ordered Ta0.2Nb0.8Mn(101) [P4/mmm, No. 123], 11.9 Å thick film
functional: PET-OMat-S (machine-learned potential)
surface energy: 2.88 J/m2

CsScMnBr6(11-20) [P312, No. 149], 13.6 Å thick film
functional: r2SCAN
surface energy: 0.15 J/m2

ScZrIn(10-10) [P6_3/mmc, No. 194], 13.0 Å thick film
functional: HSE06
remark: doubtful: it includes the strain energy of another functional's geometry
surface energy: 1.46 J/m2

Mg4La2AuAg(110) [Amm2, No. 38], 9.9 Å thick film
functional: PET-OMAD-S (machine-learned potential)
surface energy: 0.95 J/m2